When hexagonal NiMg4Ca9 in P63/mmc, hexagonal is calculated with r²SCAN, the formation energy is -0.1 eV/atom.